amorphous Al2O3 with 7.2 F per nm², ligand transfer F* + SiCl(CH3)3 → Cl* + SiF(CH3)3, which hands Cl to a top Al atom (originally bonded to 2 O and 2 F), 1.11 nm² cell / r2SCAN+rVV10 (remark: not checked against measurements; one patch of a glass that a learned potential made; the surface is metastable, as it has a lower form) / initial-state adsorption energy E_ads (negative values indicate binding): -0.84 eV / overall reaction energy, separated reactants to separated products: -0.16 eV / reaction energy before product desorption, relative to the separated reactants: -0.60 eV / E_des(product): 0.44 eV
Ge(111), with one H on each top Ge atom, etch step (*Ge)SiH2Cl + H(g) → *Ge• + SiH3Cl(g) (H• breaking the last Si-Ge back bond, from the Si side), 1.25 nm² cell / HSE06-D3(BJ)//r2SCAN+rVV10 with a CCSD(T) cluster correction (remark: not checked against measurements) / initial-state adsorption energy E_ads (negative values indicate binding): -0.01 eV / overall reaction energy, separated reactants to separated products: -1.02 eV / reaction energy before product desorption, relative to the separated reactants: -1.34 eV / E_des(product): 0.32 eV
fluorinated wurtzite ZnO (10-10) surface with an F coverage of 11.9 nm⁻², ligand transfer F* + BFCl2 → Cl* + BF2Cl, which hands Cl to a top Zn atom (originally bonded to 4 F and 1 O), lateral cell area of 1.34 nm² / ωB97M-V//r2SCAN+rVV10 (remark: not checked against measurements; the surface is metastable, as it has a lower form) / initial-state adsorption energy E_ads (negative values indicate binding): -1.08 eV / overall reaction energy, separated reactants to separated products: -1.17 eV / reaction energy before product desorption, relative to the separated reactants: -2.11 eV / E_des(product): 0.93 eV
hydroxylated monoclinic HfO2(001), with 7.6 bridging OH per nm², reaction O-AlMe2* + H2O → O-AlMe(OH)* + CH4 (co-reactant's ligand exchange; following O-H* + AlMe3 → O-AlMe2* + CH4; the grafted Al is bonded to two O and one OH of the surface), periodic cell with a 1.06 nm² cross section / RPBE//r2SCAN+rVV10 (remark: not checked against measurements) / initial-state adsorption energy ΔE_ads (negative if energetically favourable): -0.36 eV / overall reaction energy ΔE (isolated reactants → isolated products): -1.52 eV / energy of reaction ΔEr at the most favourable site studied (reactants and products both separated): -2.55 eV / ΔE (separated reactants → adsorbed products, before desorption): -1.32 eV / ΔE_des (gaseous product): -0.20 eV
(100) silicon with a 2×1 dimer reconstruction and every dimer atom singly Cl-terminated, etch step (*Si)2(*SiCl)Si• + Cl2(g) → (*Si)2(*SiCl)SiCl + Cl(g) (the dangling bond taking Cl from Cl2), periodic slab with a lateral area of 1.18 nm² / r2SCAN+rVV10 (remark: not checked against measurements; without the halogen atom's spin-orbit coupling) / binding energy of the reactant to the surface (negative if bound): -0.32 eV / overall reaction energy (isolated reactants to isolated products): -1.64 eV
bare monoclinic ZrO2(001), etch step SOCl2(g) → Cl (on 2 Zr) + SOCl (on 1 O and 2 Zr), with the surface's Zr-O parted (SOCl2 breaking its S-Cl bond), 1.07 nm² cell / HSE06-D3(BJ)//r2SCAN+rVV10 (remark: not checked against measurements; the surface is metastable, as it has a lower form) / initial-state adsorption energy E_ads (negative values indicate binding): -1.44 eV / reaction energy relative to the separated reactants: -3.57 eV
clean (110) face of GaAs, reaction H2O(g) → OH* + H* (dissociative adsorption; OH goes to the Ga atom and H to the As atom) at two bonded surface atoms (bare Ga and bare As), 1.35 nm² slab cell / RPBE//r2SCAN+rVV10 (remark: not checked against measurements) / binding energy before reaction (negative if bound): -0.41 eV / reaction energy from separated reactants to product: 0.47 eV / reaction energy relative to the separated reactants, product at the best site found: 0.00 eV
Si0.5Ge0.5(100)-(2×1), with one Cl on each dimer atom, etch step (*Si)SiCl3 + Cl(g) → *Si• + SiCl4(g) (Cl• breaking the last Si-Si back bond; once the site has reacted with 2 Cl2), at a site where one Si atom starts bonded to Cl at 2.05, Cl at 2.06, Cl at 2.06, Si at 2.46 Å, 1.22 nm² cell / rev-vdW-DF2//r2SCAN+rVV10 (remark: not checked against measurements; includes the strain of a crowded layer; one random arrangement of the alloy; without the halogen atom's spin-orbit coupling) / initial-state adsorption energy E_ads (negative values indicate binding): -0.50 eV / overall reaction energy, separated reactants to separated products: -3.80 eV / reaction energy before product desorption, relative to the separated reactants: -4.10 eV
clean InP(110), reaction GeH4(g) → GeH3* + H* (dissociative adsorption; GeH3 goes to the In atom and H to the P atom) at two bonded surface atoms (bare In and bare P), 1.47 nm² cell / HSE06-D3(BJ)//r2SCAN+rVV10 (remark: not checked against measurements) / binding energy before reaction (negative if bound): -0.46 eV / reaction energy from separated reactants to product: -0.57 eV / reaction energy relative to the separated reactants, product at the best site found: -1.01 eV
hydroxylated hexagonal La2O3(0001) at a coverage of 10.0 OH per nm², reaction OH* + tBuOH → OtBu* + H2O (surface group's replacement), 1.20 nm² slab cell / r2SCAN+rVV10 (remark: not checked against measurements) / binding energy before reaction (negative if bound): -1.18 eV
clean (110) face of GaSb, reaction CBr4(g) → CBr3* + Br* (dissociative adsorption; CBr3 goes to the Sb atom and Br to the Ga atom) at two bonded surface atoms (bare Ga and bare Sb), 1.58 nm² slab cell / r2SCAN+rVV10 (remark: not checked against measurements) / binding energy before reaction (negative if bound): -0.61 eV / reaction energy from separated reactants to product: -2.40 eV
SnF4(001), ligand transfer F* + BCl3 → Cl* + BFCl2, which hands Cl to a top Sn atom (originally bonded to 6 F; already with 1 Cl in place of as many F), 1.65 nm² cell / r2SCAN+rVV10 (remark: not checked against measurements) / initial-state adsorption energy E_ads (negative values indicate binding): -0.29 eV / reaction energy before product desorption, relative to the separated reactants: 0.35 eV / E_rxn for the most stable form of the surface found, isolated reactants to isolated products: 0.03 eV